According to SevenNet-l3i5 (machine-learned potential), ScNa2CsP2O8 in P-3m1 has a Hill shear modulus of 38.28 GPa, a Young's modulus (Voigt–Reuss–Hill average) of 96.34 GPa, an elastic constant C11 of 140.5 GPa, an elastic constant C12 of 57.17 GPa, an elastic constant C13 of 41.88 GPa and an elastic constant C33 of 73.45 GPa.
At the DFT-PBEsol level, ordered CdSe0.5S0.25Te0.25 in Cmmm shows a Hill shear modulus of 27.77 GPa, a Young's modulus (Voigt–Reuss–Hill average) of 73.37 GPa, a Voigt-Reuss-Hill Poisson ratio ν_VRH of 0.321, a vL (polycrystal) of 3.883 km s⁻¹, a S-wave velocity of the polycrystalline material of 1.993 km s⁻¹ and a ΘD (elastic) of 234.4 K.
At the SevenNet-0 (machine-learned potential) level, CsNO3 in R3m shows a Hill shear modulus of 6.11 GPa, a Young's modulus (Voigt–Reuss–Hill average) of 16.23 GPa, an elastic constant C11 of 26.15 GPa, an elastic constant C12 of 12.46 GPa, an elastic constant C13 of 12.17 GPa and an elastic constant C33 of 18.14 GPa.
According to PET-OMat-S (machine-learned potential), RhLiAgNaH6 in P3m1 has a Hill shear modulus of 14.15 GPa, a Young's modulus (Voigt–Reuss–Hill average) of 34.09 GPa, a highest Γ-point phonon frequency of the simulation cell of 1866 1/cm and a Voigt-Reuss-Hill Poisson ratio ν_VRH of 0.205.
At the PET-OMAD-S (machine-learned potential) level, AlGa2BN4 in P-42m shows a Hill shear modulus of 136.8 GPa, a Young's modulus (Voigt–Reuss–Hill average) of 340.4 GPa, an elastic constant C11 of 356.8 GPa, an elastic constant C12 of 157.0 GPa, an elastic constant C13 of 160.9 GPa and an elastic constant C33 of 322.0 GPa.
According to MACE-MPA-0 (machine-learned potential), Mg2TiCd in P4/mmm (remark: not the ground state) has a Hill shear modulus of 33.19 GPa, a Young's modulus (Voigt–Reuss–Hill average) of 84.17 GPa, an elastic constant C11 of 78.78 GPa, an elastic constant C12 of 54.29 GPa, an elastic constant C13 of 47.17 GPa and an elastic constant C33 of 89.37 GPa.
According to MACE-MPA-0 (machine-learned potential), Al2Pt2CaMg in P-3m1 has a Hill shear modulus of 33.39 GPa, a Young's modulus (Voigt–Reuss–Hill average) of 85.68 GPa, an elastic constant C11 of 156.5 GPa, an elastic constant C12 of 76.92 GPa, an elastic constant C13 of 35.54 GPa and an elastic constant C33 of 64.34 GPa.
At the PET-OMat-S (machine-learned potential) level, GaAuLaMg in F-43m shows a Hill shear modulus of 11.19 GPa, a Young's modulus (Voigt–Reuss–Hill average) of 31.62 GPa, an elastic constant C11 of 82.07 GPa, an elastic constant C12 of 49.79 GPa, an elastic constant C44 of 8.72 GPa and a Voigt-Reuss-Hill Poisson ratio ν_VRH of 0.413.
At the PET-OMat-S (machine-learned potential) level, Sc4GaAs5 in Imm2 shows a Hill shear modulus of 9.25 GPa, a Young's modulus (Voigt–Reuss–Hill average) of 26.27 GPa, a Voigt-Reuss-Hill Poisson ratio ν_VRH of 0.420, a vL (polycrystal) of 4.230 km s⁻¹, a S-wave velocity of the polycrystalline material of 1.574 km s⁻¹ and a ΘD (elastic) of 175.7 K.
At the DFT (LDA) level, ordered GaTe0.75Se0.25 in P3m1 shows a Hill shear modulus of 18.02 GPa, a Young's modulus (Voigt–Reuss–Hill average) of 44.93 GPa, an elastic constant C11 of 81.93 GPa, an elastic constant C12 of 21.46 GPa, an elastic constant C13 of 12.19 GPa and an elastic constant C33 of 35.51 GPa.
According to PET-OMat-S (machine-learned potential), Pt2YCa in P4/mmm has a Hill shear modulus of 29.58 GPa, a Young's modulus (Voigt–Reuss–Hill average) of 78.68 GPa, an elastic constant C11 of 114.7 GPa, an elastic constant C12 of 64.27 GPa, an elastic constant C13 of 57.08 GPa and an elastic constant C33 of 109.0 GPa.
According to SevenNet-0 (machine-learned potential), Pt2MnMg in Pmmm has a Hill shear modulus of 22.66 GPa, a Young's modulus (Voigt–Reuss–Hill average) of 64.56 GPa, a Voigt-Reuss-Hill Poisson ratio ν_VRH of 0.424, a vL (polycrystal) of 3.739 km s⁻¹, a S-wave velocity of the polycrystalline material of 1.356 km s⁻¹ and a ΘD (elastic) of 182.7 K.
At the SevenNet-l3i5 (machine-learned potential) level, Ga2Cu2O5 in R3m shows a Hill shear modulus of 24.18 GPa, a Young's modulus (Voigt–Reuss–Hill average) of 69.17 GPa, an elastic constant C11 of 203.2 GPa, an elastic constant C12 of 160.3 GPa, an elastic constant C13 of 131.3 GPa and an elastic constant C33 of 245.4 GPa.
At the DFT-PBEsol level, ordered Mg0.5Cd0.5Se in P-4m2 shows a Hill shear modulus of 15.09 GPa, a Young's modulus (Voigt–Reuss–Hill average) of 41.13 GPa, a highest Γ-point phonon frequency of the simulation cell of 285.7 1/cm, a MgSe–CdSe mixing energy (F-43m endmembers as reference) of 1.970 meV per atom, a Voigt-Reuss-Hill Poisson ratio ν_VRH of 0.363 and a vL (polycrystal) of 3.944 km s⁻¹.
According to MACE-MPA-0 (machine-learned potential), BiCdNa in F-43m has a Hill shear modulus of 10.02 GPa, a Young's modulus (Voigt–Reuss–Hill average) of 26.64 GPa, an elastic constant C11 of 38.42 GPa, an elastic constant C12 of 19.70 GPa, an elastic constant C44 of 10.49 GPa and a Voigt-Reuss-Hill Poisson ratio ν_VRH of 0.329.
According to SevenNet-l3i5 (machine-learned potential), SnCu2MgSe3Te in Cm has a Hill shear modulus of 17.08 GPa, a Young's modulus (Voigt–Reuss–Hill average) of 46.24 GPa, a Voigt-Reuss-Hill Poisson ratio ν_VRH of 0.354, a vL (polycrystal) of 3.870 km s⁻¹, a S-wave velocity of the polycrystalline material of 1.841 km s⁻¹ and a ΘD (elastic) of 207.8 K.
At the DFT-PBEsol level, Mg3BN3 in P4/mmm shows a Hill shear modulus of 50.91 GPa, a Young's modulus (Voigt–Reuss–Hill average) of 133.7 GPa, an elastic constant C11 of 277.5 GPa, an elastic constant C12 of 21.66 GPa and an elastic constant C13 of 51.42 GPa.
According to rigid-ion Morse (force field), Mg3Zn4O7 in R3m has a Hill shear modulus of 34.30 GPa, a Young's modulus (Voigt–Reuss–Hill average) of 94.99 GPa, an elastic constant C11 of 206.1 GPa, an elastic constant C12 of 112.0 GPa, an elastic constant C13 of 94.73 GPa and an elastic constant C33 of 223.0 GPa.
According to MACE-MPA-0 (machine-learned potential), La2Rh6BC in Fm-3m has a Hill shear modulus of 54.65 GPa, a Young's modulus (Voigt–Reuss–Hill average) of 147.5 GPa, an elastic constant C11 of 249.9 GPa, an elastic constant C12 of 119.2 GPa, an elastic constant C44 of 48.49 GPa and a Voigt-Reuss-Hill Poisson ratio ν_VRH of 0.349.
According to DFT-PBEsol, NaRbCsP in P6_3mc has a Hill shear modulus of 7.40 GPa, a Young's modulus (Voigt–Reuss–Hill average) of 18.40 GPa, a highest Γ-point phonon frequency of the simulation cell of 173.4 1/cm, a Rb2NaP–Cs2NaP mixing energy (P63/mmc endmembers as reference) of 6.650 meV per atom, a Voigt-Reuss-Hill Poisson ratio ν_VRH of 0.243 and a vL (polycrystal) of 2.604 km s⁻¹.
According to DFT-PBEsol, wurtzite BN has a Hill shear modulus of 389.4 GPa, a Young's modulus (Voigt–Reuss–Hill average) of 875.0 GPa, an elastic constant C11 of 952.6 GPa, an elastic constant C12 of 140.8 GPa, an elastic constant C13 of 62.39 GPa and an elastic constant C33 of 1052 GPa. Experiment gives BN (cubic, F-43m) a shear modulus of 409 GPa. Experiment gives BN (hexagonal, P63/mmc) a Young's modulus of 33.8 GPa (ceramic, 298 K, hot-pressed, perpendicular to pressing direction).
According to PET-OMAD-S (machine-learned potential), LaAu3B in Pm-3m has a Hill shear modulus of 24.21 GPa, a Young's modulus (Voigt–Reuss–Hill average) of 67.92 GPa, an elastic constant C11 of 164.2 GPa, an elastic constant C12 of 92.42 GPa, an elastic constant C44 of 18.51 GPa and a Voigt-Reuss-Hill Poisson ratio ν_VRH of 0.403.
At the PET-OMat-S (machine-learned potential) level, Al2GaRuSc3Ge2 in Amm2 shows a Hill shear modulus of 64.48 GPa, a Young's modulus (Voigt–Reuss–Hill average) of 159.2 GPa, a Voigt-Reuss-Hill Poisson ratio ν_VRH of 0.234, a vL (polycrystal) of 5.939 km s⁻¹, a S-wave velocity of the polycrystalline material of 3.498 km s⁻¹ and a ΘD (elastic) of 443.1 K.
According to PET-MAD-S 1.6 (machine-learned potential), KAsF4 in C2 has a Hill shear modulus of 7.96 GPa, a Young's modulus (Voigt–Reuss–Hill average) of 21.09 GPa, a Voigt-Reuss-Hill Poisson ratio ν_VRH of 0.324, a vL (polycrystal) of 3.142 km s⁻¹, a S-wave velocity of the polycrystalline material of 1.602 km s⁻¹ and a ΘD (elastic) of 208.1 K.
At the PET-OMAD-S (machine-learned potential) level, SnPbSi2O8 in C2/m shows a Hill shear modulus of 105.6 GPa, a Young's modulus (Voigt–Reuss–Hill average) of 272.5 GPa, a Voigt-Reuss-Hill Poisson ratio ν_VRH of 0.291, a vL (polycrystal) of 7.249 km s⁻¹, a S-wave velocity of the polycrystalline material of 3.938 km s⁻¹ and a ΘD (elastic) of 599.8 K.
At the DFT-PBEsol level, Al5GaSb6 in Pmm2 shows a Hill shear modulus of 29.23 GPa, a Young's modulus (Voigt–Reuss–Hill average) of 74.21 GPa, a Voigt-Reuss-Hill Poisson ratio ν_VRH of 0.269, an empirically estimated Vickers hardness of 4.414 GPa and a vL (polycrystal) of 4.573 km s⁻¹.
At the DFT-PBEsol level, BiInSr in P3m1 shows a Hill shear modulus of 12.57 GPa, a Young's modulus (Voigt–Reuss–Hill average) of 33.32 GPa, an elastic constant C11 of 58.80 GPa, an elastic constant C12 of 24.52 GPa and an elastic constant C13 of 25.62 GPa.
According to PET-OMat-S (machine-learned potential), Sr3CaN4H2 in P1 has a Hill shear modulus of 23.25 GPa, a Young's modulus (Voigt–Reuss–Hill average) of 59.16 GPa, a highest Γ-point phonon frequency of the simulation cell of 1245 1/cm, a Sr2N2H–Ca2N2H mixing energy (C2/c endmembers as reference) of 6.844 meV per atom, a Voigt-Reuss-Hill Poisson ratio ν_VRH of 0.272 and a vL (polycrystal) of 4.644 km s⁻¹.
According to DFT-PBEsol, AgPd5Te in P4/mmm has a Hill shear modulus of 45.41 GPa, a Young's modulus (Voigt–Reuss–Hill average) of 124.2 GPa, an elastic constant C11 of 190.7 GPa, an elastic constant C12 of 133.7 GPa, an elastic constant C13 of 142.6 GPa and an elastic constant C33 of 193.1 GPa.
According to MACE-MPA-0 (machine-learned potential), RbNaCdO2 in C2/m has a Hill shear modulus of 17.55 GPa, a Young's modulus (Voigt–Reuss–Hill average) of 45.14 GPa, a Voigt-Reuss-Hill Poisson ratio ν_VRH of 0.286, a vL (polycrystal) of 3.634 km s⁻¹, a S-wave velocity of the polycrystalline material of 1.990 km s⁻¹ and a ΘD (elastic) of 247.8 K.
At the SevenNet-l3i5 (machine-learned potential) level, Na2KPOS3 in Cm shows a Hill shear modulus of 9.61 GPa, a Young's modulus (Voigt–Reuss–Hill average) of 25.14 GPa, a Voigt-Reuss-Hill Poisson ratio ν_VRH of 0.308, a vL (polycrystal) of 4.086 km s⁻¹, a S-wave velocity of the polycrystalline material of 2.153 km s⁻¹ and a ΘD (elastic) of 252.6 K.
At the DFT-r2SCAN level, MgCd2S2Se in Imm2 shows a Hill shear modulus of 17.39 GPa, a Young's modulus (Voigt–Reuss–Hill average) of 47.39 GPa, a Voigt-Reuss-Hill Poisson ratio ν_VRH of 0.362, a vL (polycrystal) of 4.358 km s⁻¹ and a S-wave velocity of the polycrystalline material of 2.025 km s⁻¹.